DFT results

Ir (iridium) (space group Fm-3m), (111) cleavage with Pd replacing Ir atoms at the fracture plane, 3.91 Pd per nm² or 1 per 4 primitive cells of the plane, neutral cell, cut between atomic planes 2.22 Å apart; PBEsol on rescaled r²SCAN geometries (remark: the same calculation in r2SCAN missed its lab check); change in relaxed ideal work of fracture per Pd atom (energy at the new surface minus that in the bulk, negative if embrittling): -0.52 eV; relative change in relaxed W_sep vs. the pure crystal: -6.1 %